Simulation summary

ωB97X-D3(BJ) run on gaseous Sc(MeCp)3⁻, doublet, anion of: tris(methylcyclopentadienyl)scandium finished: Sc partial atomic charge (Hirshfeld) = 0.29 e, Hirshfeld charge on each methylcyclopentadienyl ligand = -0.43 e, unpaired spin population on scandium from Hirshfeld analysis = 0.74, Hirshfeld spin population on each methylcyclopentadienyl ligand = 0.09
ωB97X-D3(BJ) run on gaseous Sc(vinyl)Cl2⁺, doublet, rearranged, cation of: dichloro(vinyl)scandium finished: Sc partial atomic charge (Hirshfeld) = 0.85 e, partial charge per Cl atom (Hirshfeld) = -0.13 e, unpaired spin population on scandium from Hirshfeld analysis = 0.10, Hirshfeld atomic spin population of each Cl = 0.00